Calculated properties

Within PET-OMAD-S (machine-learned potential), AlGaP₂ (space group P3m1) is found to have a cell volume per atom of 20.3 Å³/atom.
AlInYN₃ (space group P3m1) was studied in GGA-PBE, where its hole effective mass mh* harmonically averaged over directions equals 0.716 m_e.
Ta₃CrV₂C₆ (space group C2/m) ((100)-plane biaxial strain: +0.8%) was studied in GGA-PBEsol, where its net magnetic moment μ equals 0.11 μ_B/atom.
Within GGA-PBEsol, ZnMg₃O₄ (space group Cmmm) is found to have a lattice constant a of 5.971 Å, a b-axis lattice constant of 8.452 Å, a c of 2.992 Å, a ρ of 4.448 g cm⁻³, a mean NN distance of 2.102 Å and a shortest distance between zinc and a neighbouring atom of 2.133 Å.
Within AM05, NiNaO₂ (space group P2₁/c) is found to have a net magnetic moment μ of 0.25 μ_B/atom.
In4Te2SeS (space group I-4m2) (+4.5% biaxial strain in the (001) plane, other dimensions held) was studied in GGA-PBEsol (remark: doubtful), where its ΔE vs. the undeformed cell equals 34.09 meV per atom.
Within EAM (force field), W₅Ti₂ (space group Fmmm) is found to have a lowest q = 0 optical phonon frequency ν_opt (minus sign if imaginary) of 31.16 cm⁻¹.
CsGeI₂Br (space group Pmmm) ((001)-plane biaxial strain: +2%) was studied in GGA-PBEsol, where its lattice constant a equals 4.423 Å, its b-axis lattice constant equals 5.524 Å, its c equals 7.877 Å, its ρ equals 4.653 g cm⁻³, its mean NN distance equals 3.095 Å and its minimum first-shell distance around Cs equals 3.938 Å.
WVO₅ (space group I4mm) (in the unit cell of ZrWO₅) was studied in GGA-PBEsol, where its net magnetic moment μ equals 0.14 μ_B/atom.
V₃Nb₃S₈ (space group Pm) ((100)-plane biaxial strain: +2.4%) was studied in MACE-MPA-0 (machine-learned potential), where its cell volume per atom equals 18.8 Å³/atom.
Within r²SCAN, wurtzite BeO is found to have a calculated minimum direct band gap of 8.400 eV. As measured, BeO (P63mc) has a band gap of 10.2 eV (bromellite).
Tl6SiGeF14 (space group Cmmm) (-1.2% biaxial strain in the (100) plane) was studied in GGA-PBEsol (remark: doubtful), where its hole effective mass mh* harmonically averaged over directions equals 1.159 m_e.